DFT results

## Mg<sub>8</sub>Pt<sub>2</sub>Bi<sub>3</sub>(100) surface (Cmmm, #65), 13.4 Å slab
HSE06 results
D(E) averaged from about 0.2 eV below to about 0.2 eV above E<sub>F</sub>: 0.266 states/eV per atom

## Hf<sub>2</sub>CuZn<sub>6</sub>(0001) surface (P-3m1, #164), 11.1 Å slab
HSE06 results
D(E) averaged from about 0.2 eV below to about 0.2 eV above E<sub>F</sub>: 0.654 states/eV per atom

## ZrPtZn2 (F-43m), (110) surface, 6.7 Å film
LDA results
D(E) averaged from about 0.2 eV below to about 0.2 eV above E<sub>F</sub>: 0.769 states/eV per atom

## epsilon-Ti2N (P42/mnm), (001) surface, 6.0 Å film
r2SCAN results
D(E) averaged from about 0.2 eV below to about 0.2 eV above E<sub>F</sub>: 0.969 states/eV per atom

## ScMo<sub>2</sub>Al<sub>4</sub>(101) surface (I4/mmm, #139), 12.3 Å slab
SG4 results
D(E) averaged from about 0.2 eV below to about 0.2 eV above E<sub>F</sub>: 0.498 states/eV per atom

## PtAg<sub>2</sub>(100) surface (P2/m, #10), 6.9 Å slab
r2SCAN+SOC results
D(E) averaged from about 0.2 eV below to about 0.2 eV above E<sub>F</sub>: 0.429 states/eV per atom

## Ni<sub>3</sub>Fe(100) surface (P4/nmm, #129), 3.7 Å slab
r2SCAN+rVV10 results
D(E) averaged from about 0.2 eV below to about 0.2 eV above E<sub>F</sub>: 0.832 states/eV per atom
spin polarization around the Fermi energy: -64.96 %
largest local spin magnetic moment μ<sub>spin</sub>: 3.073 μB

## BiMnSe3 (P21/m), (010) surface, 12.7 Å film
r2SCAN results
D(E) averaged from about 0.2 eV below to about 0.2 eV above E<sub>F</sub>: 0.307 states/eV per atom
spin polarization around the Fermi energy: 76.20 %
largest local spin magnetic moment μ<sub>spin</sub>: 3.666 μB

## CaGa<sub>2</sub>Sn(001) surface (Pnma, #62), 11.3 Å slab
HSE06 results
remark: doubtful
D(E) averaged from about 0.2 eV below to about 0.2 eV above E<sub>F</sub>: 0.335 states/eV per atom

## YRuZn<sub>2</sub>(100) surface (I4/mmm, #139), 4.0 Å slab
r2SCAN results
remark: doubtful
D(E) averaged from about 0.2 eV below to about 0.2 eV above E<sub>F</sub>: 0.679 states/eV per atom

## MgHfZrAg, thin film exposing the (110) face, thickness ≈ 9 Å
HSE06 results
D(E) averaged from about 0.2 eV below to about 0.2 eV above E<sub>F</sub>: 0.669 states/eV per atom

## ThSe (thorium monoselenide), thin film exposing the (110) face, thickness ~10 Å, La replacing the outermost Th atoms
HSE06 results
D(E) averaged from about 0.2 eV below to about 0.2 eV above E<sub>F</sub>: 0.457 states/eV per atom

## ScAgGa(11-20) surface (P6<sub>3</sub>/mmc, #194), 8.9 Å slab
PBEsol results
D(E) averaged from about 0.2 eV below to about 0.2 eV above E<sub>F</sub>: 0.760 states/eV per atom

## Ti<sub>5</sub>GeSb<sub>2</sub>(101) surface (I4/mcm, #140), 9.2 Å slab
HSE06 results
D(E) averaged from about 0.2 eV below to about 0.2 eV above E<sub>F</sub>: 0.643 states/eV per atom

## NiCu<sub>5</sub>Al<sub>6</sub>(010) surface (Cmmm, #65), 6.2 Å slab
v2-sregTM results
D(E) averaged from about 0.2 eV below to about 0.2 eV above E<sub>F</sub>: 0.293 states/eV per atom

## Ba<sub>5</sub>Mg<sub>4</sub>Ga, thin film exposing the (110) face, t<sub>film</sub> ≈ 9 Å, surface ∥ parent {110}_cubic, outermost Ga → Ge
PBEsol results
D(E) averaged from about 0.2 eV below to about 0.2 eV above E<sub>F</sub>: 1.083 states/eV per atom